RPBE run on hexagonal CaPt₂Al₉ in P6/mmm, hexagonal finished: volume = 19.4 Å³/atom
PBE+U run on AgCoO2 in R-3m finished: volume = 10.7 Å³/atom
PET-OMat-S (machine-learned potential) run on KScO2 in R-3m finished: volume = 14.1 Å³/atom
DFT-PBE run on rhombohedral ordered Ga₀.₂Sc₀.₈N in R-3m, rhombohedral finished: volume = 11.1 Å³/atom